Simulation summary

At the r²SCAN+rVV10 level, Tb3AlC (110) (space group Pm-3m, cubic) shows a surface energy γ of 1.44 J/m^2. According to DFT-r2SCAN, NaPt2Zn4 (100) (space group P4_2/mnm, tetragonal) has a surface energy γ of 0.74 J/m^2. According to DFT-r2SCAN, the (321) surface of Fe4Ir (space group I4/m) has a surface energy γ of 2.78 J/m^2. According to DFT-r2SCAN, monoclinic Gd2SiO5 (100) has a surface energy γ of 0.85 J/m^2. At the DFT-r2SCAN level, beta-Zn2V2O7 (13-1) (space group C2/m, monoclinic) (remark: perhaps lowered by a distortion) shows a surface energy γ of 0.64 J/m^2. At the DFT-r2SCAN level, Y3BiS6 (20-1) (space group P2_1/m, monoclinic) (remark: may be polar) shows a surface energy γ of 0.55 J/m^2. According to DFT-r2SCAN, Cu2HgSnTeS3 (110) (space group Cm, monoclinic) has a surface energy γ of 0.35 J/m^2. At the DFT-r2SCAN level, Zn4Al (0001) (space group R-3m, rhombohedral) shows a surface energy γ of 0.62 J/m^2.